α-scandium was studied in DFT-PBEsol, where its density of states within about 0.2 eV of the Fermi level equals 1.936 states/eV per atom, its Drude plasma energy (mean over directions) equals 3.925 eV, its Drude plasma energy (in the basal plane) equals 3.208 eV, its Drude plasma energy (along c) equals 5.064 eV, its resistivity times mean free path, ρλ (mean over directions) equals 8.764 10⁻¹⁶ Ω m² and its resistivity times mean free path, ρλ (in the basal plane) equals 13.63 10⁻¹⁶ Ω m². Within PET-OMat-S (machine-learned potential), BaCu2S3 in Cmcm is found to have a lowest optical phonon at the zone centre (negative if imaginary) of 49.14 cm⁻¹.